First-principles data

Formula, Space group, Functional, Result
Ca5Po4Se, Immm, r2SCAN+rVV10 shifted to the HSE06 gap, theoretical onset energy in excess of the band gap Eg 1.04 eV; optical absorption edge at 10 μm⁻¹ (direct transitions only) 3.27 eV; direct optical absorption coefficient α at λ = 589 nm 0.00 per μm; ideal PCE at 0.5 μm absorber thickness (direct transitions only) 3.7 %
C10H8N2O2, Pc, r2SCAN+rVV10, formation energy relative to the convex hull 205 meV per atom; cohesive energy 5.24 eV per atom; volumetric mass density 1.58 g/cm^3
PdFr2S2, Immm, r2SCAN+rVV10, "hole effective mass along [010] 0.93 m₀; hole effective mass along the a axis 1.1 m₀; m*h,∥c 1.3 m₀"
Mg5Pt4Sn, P4/mmm, r2SCAN meta-GGA, cell volume per atom 17.0 Å³/atom
LiLaMg11, C2/m, r2SCAN meta-GGA, absorptive part of the interband relative permittivity at 0.5 eV 101; absorptive part of the interband relative permittivity at 0.75 eV 68; absorptive part of the interband relative permittivity at 1 eV 50; absorptive part of the interband relative permittivity at 1.25 eV 48; absorptive part of the interband relative permittivity at 1.5 eV 38; absorptive part of the interband relative permittivity at 2 eV 16
YAgZn11, C2/m, r2SCAN meta-GGA, shear modulus 52.3 GPa; modulus of elasticity 133 GPa; Poisson's ratio (μ) 0.27; volumetric mass density 7.56 g/cm^3; bulk modulus −V(∂P/∂V) 95.0 GPa; A^U 0.26
Ru2TaZrSi2, Pm, r2SCAN meta-GGA, 3p-projected electron count per Si site in the occupied bands 2.9; Si 3p-band center vs. EF (occupied states) -3.95 eV
Ga4Pd2RuLa, R-3m, r2SCAN meta-GGA, shear modulus 52.4 GPa; modulus of elasticity 136 GPa; Poisson's ratio (μ) 0.30; volumetric mass density 8.55 g/cm^3; bulk modulus −V(∂P/∂V) 109 GPa; A^U 1.1